First-principles data

| Compound | Symmetry | Case | Functional | Remark | Isotropic hyperfine coupling constant of ¹⁸¹Ta [MHz] |
|---|---|---|---|---|---|
| monoclinic HfO2 | P21/c | Ba on Hf's site next to Ta on Hf's site, charge 0, spin 1/2, about C1 symmetry, nucleus: Ta with 7 O at 1.85 to 2.24 Å, part of the defect, 4.68 Å from the atom with the most spin | DD-PBE0 on HSE06 geometries | transition-metal guests' couplings missed their lab check; this charge is never the stable one; the PAW potential made test molecules' isotropic parts too large; the isotropic part lacks core polarization | -0.66 |